Computed values

[rMS-RPBEl] Sc6AgTe2 (P-62m) (remark: doubtful: it includes the strain energy of another functional's geometry): E_form = -0.64 eV atom⁻¹
[SCAN] RbAgO2 (Cmcm): E_form = -0.85 eV atom⁻¹
[MACE-MPA-0 (machine-learned potential)] MoMnFeGa (F-43m): E_form = -0.09 eV atom⁻¹
[BLYP] Sr4Cu4Sc3AlN4 (I4mm) (remark: doubtful: it includes the strain energy of another functional's geometry): E_form = -0.75 eV atom⁻¹
[DFT (PBEsol)] Ni3Ag5Au4In4 (P-43m): E_form = -0.04 eV atom⁻¹
[rVV10] ordered Hf0.75Ti0.25Te2 (R-3m), two-dimensional structure, 1 layer thick: E_form = -0.60 eV atom⁻¹
[DFT (r2SCAN)] La2Pd2SiGe3 (Amm2): E_form = -0.88 eV atom⁻¹
[DFT (PBEsol)] SrLaCo (Cmcm): E_form = 0.02 eV atom⁻¹
[DFT (PBEsol)] NaO3 (Imm2): E_form = -0.60 eV atom⁻¹
[SCAN+rVV10] HfZr4Se7Te3 (P3m1): E_form = -1.34 eV atom⁻¹
[PET-MAD-S 1.6 (machine-learned potential)] BaSnS3 (Pnma): E_form = -1.38 eV atom⁻¹
[DFT (PBEsol)] Ag5BiTe6 (C2/m): E_form = -0.04 eV atom⁻¹
[DFT (PBEsol)] CoPt4Zn (P4/mmm): E_form = -0.23 eV atom⁻¹
[DFT (r2SCAN)] CuZn3Ga (Cmcm): E_form = -0.02 eV atom⁻¹
[DFT (PBEsol)] Zn2Cd2SSeTe2 (P-4): E_form = -0.50 eV atom⁻¹
[DFT (PBEsol)] Pb7Sn2 (P-31m): E_form = -0.01 eV atom⁻¹